[DFT-r2SCAN] Mo1 Nb2 Ru9 (space group P4/mmm), at 2 GPa: (V − V0)/V0 = -0.664 %
[rev-vdW-DF2] As1 B6 N5 (space group R32), at 1.5 GPa: (V − V0)/V0 = -3.917 %
[rev-vdW-DF2] PbZrNAs (space group P3m1), at 4 GPa: (V − V0)/V0 = -5.255 %
[DFT-PBE] LaCu2 (space group P6/mmm), at 3 GPa: (V − V0)/V0 = -4.186 %
[DFT-PBEsol] rutile tantalum dioxide, at 9 GPa: (V − V0)/V0 = -3.017 %
[DFT-r2SCAN] tetragonal strontium bismuth tantalate, at 6 GPa: (V − V0)/V0 = -4.197 %
[DFT-r2SCAN] ordered Sn0.5Ge0.5Pb2 (space group P3m1), at 1.5 GPa: (V − V0)/V0 = -3.913 %
[DFT-PBEsol] Al2CO (space group P-6m2), at 3 GPa: (V − V0)/V0 = -1.617 %
[DFT-PBEsol] SbCoS3 (space group P4mm), at 7.5 GPa: (V − V0)/V0 = -9.018 %
[r2SCAN+D3(BJ)] As1 Bi2 Cl1 Lu2 (space group P3m1), at 2 GPa: (V − V0)/V0 = -5.046 %
[DFT-PBEsol] C3 Ge2 Si4 Zr1 (space group R3m), at 3 GPa: (V − V0)/V0 = -2.213 %
[DFT-PBE] Bi2 Fe1 Mn1 O6 (space group P4/mmm), at 8 GPa: (V − V0)/V0 = -4.341 %
[DFT-r2SCAN] C1 Hf1 Mo1 N1 (space group P-6), at 12 GPa: (V − V0)/V0 = -4.080 %
[DFT-PBEsol] Al1 As4 Ga5 P2 (space group R3), at 4 GPa: (V − V0)/V0 = -4.694 %
[DFT-PBEsol] Ca1 Se1 Te1 Zn1 (space group R3m), at 1.5 GPa: (V − V0)/V0 = -2.633 %
[DFT-PBE] ordered Hf0.5Zr0.25Ti0.25O2 (space group P-4m2), at 3 GPa: (V − V0)/V0 = -1.752 %
[DFT-PBE] Ca2 Cl1 F3 (space group R3m), at 2 GPa: (V − V0)/V0 = -3.932 %
[r2SCAN+D3(BJ)] Hf3 Se8 Ta2 Te2 (space group P3m1), at 2 GPa: (V − V0)/V0 = -5.058 %
[DFT-PBEsol] ordered CuIn0.5Al0.5O2 (space group P-6m2), at 2 GPa: (V − V0)/V0 = -1.376 %
[DFT-PBEsol] K2Li2AsBr (space group R3m), at 1 GPa: (V − V0)/V0 = -6.153 %
[DFT-r2SCAN] Cu7 In4 Ni1 (space group P-3m1), at 16 GPa: (V − V0)/V0 = -9.752 %
[DFT-PBE] Co1 In1 Ni1 (space group P6_3/mmc), at 4 GPa: (V − V0)/V0 = -2.780 %
[DFT-PBE] ordered CdSe0.25Te0.75 (space group R3m), at 4 GPa: (V − V0)/V0 = -8.398 %
[rev-vdW-DF2] SnMgTe2 (space group P-6m2), at 1 GPa: (V − V0)/V0 = -4.657 %